HfZrO4 (space group Pc), Ga on Hf's site next to Ta on Hf's site, polar orthorhombic phase, Hf and Zr in alternate (001) planes, charge 0, atom: Ta with 7 O at 1.93 to 2.24 Å, part of the defect by r²SCAN ΔSCF (remark: such values missed their lab check, which had only other elements; the frozen core may make Ta's shifts 10 to 20% too large) => core-level Ta 4f binding-energy shift (relative to Ta on Hf's site at charge +1) -0.32 eV, initial-state part of the Ta 4f shift (relative to Ta on Hf's site at charge +1) -0.34 eV, final-state (screening) part of the Ta 4f shift (relative to Ta on Hf's site at charge +1) 0.02 eV
diamond cubic Si (space group Fd-3m), Au on Si's site next to interstitial Li, charge +1, spin 3/2, about C3v symmetry, nucleus: Si with 4 Si at 2.34 to 2.35 Å, 6.08 Å from the atom with the most spin, mean of 3 alike by HSE06 (remark: the ground state is unsure; the isotropic part lacks core polarization) => isotropic ²⁹Si hyperfine coupling a -3.88 MHz, axial ²⁹Si hyperfine coupling b (A∥ = a + 2b) -1.51 MHz
gas-phase ligand exchange RuCp2 + Al(CH3)3 → Ru(CH3)Cp + Al(CH3)2Cp by collision-limit rate theory on r²SCAN-D4//ωB97X-D3(BJ) (remark: not checked against measurements; no saddle was found, and the real rate may be far lower; one step's saddle wasn't found in DFT) => log10 of an upper bound on the rate constant in cm³ molecule⁻¹ s⁻¹ (200 °C, high-pressure limit) -39.2
α-Al2O3 (space group R-3c), C on Al's site next to a vacancy of Al, charge +2, C1 but nearly C3 symmetry, local vibrational mode: the 2nd highest of 3 by HSE06 at r²SCAN's lattice (remark: its lab check passed, but had no case like this; the ground state's spin is unsure) => harmonic wavenumber 1505 cm-1
zinc-blende gallium arsenide, complex of a Mg dopant on a Ga site and H in an interstitial position (Mg(Ga)–Hᵢ), charge -1, spin 1/2, about Cs symmetry, nucleus: As with 1 H at 1.71 Å, 3 Ga at 2.45 to 2.57 Å and 1 Mg at 2.58 Å, 1.71 Å from the atom with the most spin by DD-PBE0 on HSE06 geometries (remark: this charge is never the stable one; not fully relaxed; the isotropic part lacks core polarization) => isotropic ⁷⁵As hyperfine coupling a 573 MHz, axial ⁷⁵As hyperfine coupling b (A∥ = a + 2b) 23.5 MHz
hydroxylated monoclinic HfO₂ (-111) facet with 2.3 terminal OH and 2.3 μ-OH groups per nm², N atom (in C6H19N3OTa; bonded to 2 C and Ta; accepting an H bond from O; one of 2 alike) of the adsorbed product of the step O-Ta(NMe2)4* + H2O → O-Ta(NMe2)3(OH)* + HNMe2 (earlier: Ta(NMe2)5 binds at O-H and loses NMe2 as HNMe2), coverage 0.76 per nm² by PBEsol ΔSCF on r²SCAN+rVV10 geometries (remark: its lab check passed, but had no case like this; the product may have lower forms) => core-level N 1s binding energy (from the vacuum level of the adsorbate-free surface, calibrated to one measured line) 403.26 eV
thermal ALD of CuAl2 on Al/Cu-terminated θ-CuAl2(101) from [Cu(Me-amd)]2, then Al(CH3)3, doses: 10 Pa for 2 s then 100 Pa for 10 s, with 5 s purges, Me-amd: N,N'-dimethylacetamidinate by a mean-field microkinetic model on rev-vdW-DF2 (worse than guessing on published processes) (remark: this model missed its lab check; growth from the precursor alone may be false; the precursor already loosens a ligand as it lands; the model has no sink for the precursor's carbon, so any that stays limits growth; saturation is unsure, as dense layers rebuild the surface; no growth of CuAl2, with solid C favoured; that may be false, as this functional puts deposition too far uphill; not yet steady; deposition starts late, within 200 more cycles) => net Al growth per cycle (100 °C) 0.00 atoms/nm², net Cu growth per cycle (100 °C) 0.0052 atoms/nm²
H at an interstitial site near the interface between the MoS₂ monolayer and its amorphous Al₂O₃ overlayer, 5.7 Å into the amorphous Al2O3 from interface 2, bonded to 1 O at charge +1, bonded to 2 Al at charge -1 by TASK (remark: one site in one model; one charge is only metastable; its depth differs with its charge; the same calculation in HSE06 missed its lab check) => transition level above valence band of monolayer MoS2 (+1/0) 4.20 eV, transition level above valence band of monolayer MoS2 (+1/-1) 2.01 eV
surface reaction SiBr₃I_ads → SiBr₂I_ads + Br_ads on tetragonal MoSi₂(110) terminated by both Mo and Si atoms by RPBE//rev-vdW-DF2 (remark: not checked against measurements) => reaction energy (each species adsorbed separately) -0.71 eV
adsorbed Si atom on Si-terminated PdSi(001) (MnP structure), ideal cut, lowest-energy termination by r2SCAN (remark: not checked against measurements; its lowest form is Si vacancy plus 2 × Si adatom; a lower path may exist; a lower form of the defect may exist; may depend on the cell's size; this ideal face wouldn't be stable in equilibrium; an unusually large prefactor, for which the harmonic approximation is untested) => Vineyard attempt frequency (across [010]) 11000 THz
iridium monosilicide (space group Pnma), Hf dopant on an Ir site (Hf(Ir)), rich limits set by the pure elements or spontaneous vacancies, ignoring other compounds by optB86b-vdW on r²SCAN geometries (remark: not checked against measurements) => solution energy (Ir-rich, Hf from bulk Hf) 0.20 eV, solution energy (Si-rich, Hf from bulk Hf) -1.09 eV
tantalum carbide (space group Fm-3m), vacancy-assisted Rh migration, on Ta's site, paired with a vacancy of Ta, rich limits set by the pure elements or spontaneous vacancies, ignoring other compounds by PBEsol on r²SCAN geometries (remark: the same calculation in r2SCAN missed its lab check; diffusion in real samples may be far faster) => activation energy of diffusion with equilibrium vacancies (Ta-rich) 7.77 eV, activation energy of diffusion with equilibrium vacancies (C-rich) 7.34 eV
HfF4(100), ligand transfer F* + HI → I* + HF, which hands I to a top Hf atom (originally bonded to 6 F), 1.52 nm² cell by ωB97M-V//r²SCAN+rVV10 (remark: r2SCAN+rVV10 missed its lab check on barriers; a lower path may exist) => activation barrier (from the adsorbed state) 0.85 eV, transition-state energy (relative to the separated reactants) 0.19 eV, reverse barrier (from the adsorbed products) 0.30 eV, overall barrier (largest rise from any state to a later one, desorption included) 1.04 eV
C₂H₅ on the TMM-covered Ru(0001) surface (2.9 TMM nm⁻²), 1.02 nm² cell, tmm: trimethylenemethane by optB88-vdW//rev-vdW-DF2 (remark: the same calculation in rev-vdW-DF2 missed its lab check on clean surfaces) => formation energy (against CH4(g) and H2(g)) 1.53 eV, change in adsorption energy from the clean surface (positive if weaker) 0.70 eV
thermal ALD of Mo on Mo(111) using Mo(N(CH₃)₂)4 and O₂, doses: 10 Pa for 2 s then 100 Pa for 10 s, with 5 s purges by a mean-field microkinetic model on r²SCAN+rVV10//rev-vdW-DF2 (worse than guessing on published processes) (remark: this model missed its lab check; the growth of metal is probably false, as such processes give oxides; the model has no sink for the precursor's carbon, so any that stays limits growth; saturation is unsure, as dense layers rebuild the surface; self-limited growth) => net Mo growth per cycle (400 °C) 2.1 atoms/nm²
diplatinum silicide (space group I4/mmm), (001) facet, 17.9 Å slab, relaxed in the 1×1 cell, cut between atomic planes 1.49 Å apart, with Si outermost on one side and Pt on the other, on the side cut with Pt outermost, for the Si atom 1.35 Å below the outermost atom by r2SCAN => outward displacement from the bulk site 0.04 Å, lateral displacement from the bulk site 0.00 Å, Bader charge 1.77 e, shortest Si-Pt distance 2.389 Å